compound & system & theory & remark & quadrupole coupling C_Q of ⁷¹Ga [MHz] & field-gradient asymmetry η \\
\hline
a-InGaZnO4 (low density, 5.24 g/cc) & Ga atom (bonded to 4 O at 1.81 to 1.89 Å), no defects, quench #5 & DFT (r2SCAN) & such values missed their lab check; a learned potential made the glass & 11.7 & 0.08 \\